orthorhombic AlNb4C2 (Cmcm), (130) surface
functional: PBEsol
surface formation energy: 2.33 J/m^2

orthorhombic FeZrP (Pnma), non-spin-polarized
functional: r²SCAN
density: 7.14 g/cm³
atomization energy per atom: 5.54 eV atom⁻¹
electronic density of states at the Fermi level N(E_F): 0.736 per eV per atom

orthorhombic Ni4Pa3Si4 (Immm)
functional: r²SCAN
incompressibility: 166 GPa

tetragonal WSi2 (I4/mmm), (001) surface
functional: the study of adsorption in HSE06 (starting from r2SCAN's structures)
HSE06 ΔE_ads(N): -0.76 eV
HSE06 ΔE_ads(O): -0.29 eV
difference in adsorption energies (N minus O) at the HSE06 level: -0.474 eV

Ni6AlSi (P4/mmm)
functional: r²SCAN
density: 7.92 g/cm³
decomposition energy (negative if stable): -1 meV per atom
atomization energy per atom: 4.95 eV atom⁻¹
electronic density of states at the Fermi level N(E_F): 0.66 per eV per atom

monoclinic ordered Hf0.5Ti2.5C2 (C2/m), cobalt interstitial
functional: r²SCAN
binding energy of an extra cobalt atom to the host lattice: -1.61 eV
relaxation volume Ω_rel of an interstitial cobalt atom: 8.5 Å³
change in the cell's net magnetic moment due to a single cobalt interstitial: 0.00 μB

orthorhombic Ga6Rh5 (Immm)
functional: r²SCAN
shear modulus of elasticity: 74 GPa
modulus of elasticity: 196 GPa

Ba10Bi4O3 (I4/mmm)
functional: r2SCAN+rVV10
volume per atom: 33.8 Å^3/atom

cubic Ir4Na3Ge4 (I-43m)
functional: r²SCAN
volume per atom: 19.4 Å^3/atom

monoclinic NiLi2O3 (C2/m)
functional: r²SCAN
net magnetic moment μ: 0.00 μ_B/atom

tetragonal BiBaS2F (P4/nmm)
functional: HSE06+D3
net magnetic moment μ: 0.00 μ_B/atom

Ba2Zr3S8 (C2/m)
functional: r²SCAN
shear modulus of elasticity: 16 GPa
modulus of elasticity: 44 GPa

tetragonal Pt2Fe (I4/mmm), (001) surface
functional: r²SCAN
WF: 5.08 eV

monoclinic GaMg2SbN4 (Pc)
functional: r²SCAN
shear modulus of elasticity: 75 GPa
modulus of elasticity: 192 GPa

wolframite-type MoMgO4, copper interstitial
functional: r2SCAN, against HSE06's band edges
donor transition level below the conduction band minimum: 0.66 eV
min(E_T − E_V, E_C − E_T) for the deepest defect level: 1.45 eV

orthorhombic In8La3Li3 (Immm)
functional: r2SCAN+rVV10
incompressibility: 49 GPa